DFT results

Within DFT (r2SCAN), the (102) surface of SrZnO2 [Pnma] (ending in SrO over Sr, from the bulk band edges) is found to have a CBM depth below vacuum of 1.23 eV.
The (001) facet of triclinic barium disulfate (BaS2O7) [P-1, no. 2] (half a plane of Ba termination above 3 O, from the bulk band edges) was studied in DFT (r2SCAN), where its CBM depth below vacuum equals 0.64 eV.
Within hybrid DFT (HSE06), the (001) facet of orthorhombic Sr5As4 [Cmce, no. 64] (2 Sr termination above As, from the bulk band edges) is found to have a CBM depth below vacuum of 1.49 eV.
Within DFT (r2SCAN), the (101) surface of AgCd2AlO4 [I-42m] (ending in half a plane of Ag over O, from the bulk band edges) is found to have a CBM depth below vacuum of 5.58 eV.
The (010) facet of monoclinic Sr4Ga(CN2)N3 [P21/c, no. 14] (half a plane of Sr termination above Sr, from the bulk band edges) was studied in DFT (r2SCAN), where its CBM depth below vacuum equals 0.18 eV.
The (01-12) facet of rhombohedral Ba3AgBiO6 [R-3c, no. 167] (half a plane of Bi termination above O, from the bulk band edges) was studied in DFT (r2SCAN), where its CBM depth below vacuum equals 2.62 eV.
The (100) facet of triclinic Bi6MgNb3O18 [P1, no. 1] (O termination above O, Bi and MgO2, from the bulk band edges) was studied in DFT (r2SCAN), where its CBM depth below vacuum equals 6.12 eV.
The (10-2) facet of monoclinic silver(I) metaphosphate (AgPO3) [P21/c, no. 14] (O termination above O and AgO, from the bulk band edges) was studied in DFT (r2SCAN), where its CBM depth below vacuum equals 4.42 eV.